{"compound": "RbHgF3", "space_group": "Pnma", "method": "HSE06 (on a learned potential's structures, which DFT didn't relax again where its forces were small, with any size correction from that potential's own relaxations, and in HSE06's lattice)", "remark": "here with no correction for the supercell's size", "HSE06 hybrid-functional 3D percolation barrier for fluorine vacancy hopping [eV]": 0.79}
{"compound": "α-aluminum trifluoride", "space_group": "R-3c, #167", "system": "ion: F, by: vacancy, directions: 3", "method": "a search for hops corrected in HSE06 (with a learned potential, which alone relaxed some or all structures)", "HSE06 hybrid-functional 3D percolation barrier for fluorine vacancy hopping [eV]": 0.62}
{"compound": "AgCdF3", "space_group": "Pnma", "system": "ion: F, by: vacancy, directions: 3", "method": "a search for hops corrected in HSE06 (with a learned potential, which alone relaxed some or all structures)", "HSE06 hybrid-functional 3D percolation barrier for fluorine vacancy hopping [eV]": 0.35}
{"compound": "PdF2-type nickel difluoride", "system": "ion: F, by: vacancy, directions: 3", "method": "a search for hops corrected in HSE06 (with a learned potential, which alone relaxed some or all structures)", "remark": "here with no correction for the supercell's size", "HSE06 hybrid-functional 3D percolation barrier for fluorine vacancy hopping [eV]": 0.45}